## Sc2Rh5B2Te in P4/mbm, no. 127
DFT (r2SCAN) results
E_f: -0.8 eV/atom